{"formula": "aqueous cleavage of the Ge-S bond of Ge(OH)3-SGeH3 (a cluster model of sulfur-passivated germanium) by H2O2 (keeping its O-O bond)", "case": "1 M etchant, 3 more waters treated explicitly, associative channel", "xc": "PBE0-D3(BJ)/SMD//B3LYP-D4", "remark": "this method missed its lab check", "Gibbs energy of the reactant complex relative to the separated reactants (25 °C) [kJ/mol]": 13.8, "Gibbs energy of the first transition state relative to the separated reactants (Ge-O forms and 2 H transfers, 25 °C) [kJ/mol]": 67.8, "Gibbs energy of the first intermediate relative to the separated reactants (adduct, 25 °C) [kJ/mol]": 57.0, "Gibbs energy of the second transition state relative to the separated reactants (H transfer, 25 °C) [kJ/mol]": 97.5, "Gibbs energy of the second intermediate relative to the separated reactants (adduct, 25 °C) [kJ/mol]": 90.2, "Gibbs energy of the third transition state relative to the separated reactants (Ge-S breaks, 25 °C) [kJ/mol]": 91.9}
{"formula": "aqueous SiH2(OH)-Ge(SiH3)3 + OH⁻ reaction (Si–Ge cleavage, SiGe cluster model)", "case": "direct reaction in 1 M etchant without forming an adduct, 3 extra explicit solvent waters", "xc": "ωB97M-V/SMD//B3LYP-D4", "remark": "this method missed its lab check", "Gibbs energy of the reactant complex relative to the separated reactants (25 °C) [kJ/mol]": -15.8, "Gibbs energy of the first transition state relative to the separated reactants (Si-O forms, Si-Ge breaks and H transfer, 25 °C) [kJ/mol]": 45.6, "Gibbs energy of the intermediate relative to the separated reactants (with the bond broken and a new group on the center, 25 °C) [kJ/mol]": -62.3, "Gibbs energy of the second transition state relative to the separated reactants (H transfer, 25 °C) [kJ/mol]": -23.8, "Gibbs energy of the product complex relative to the separated reactants (25 °C) [kJ/mol]": -81.1}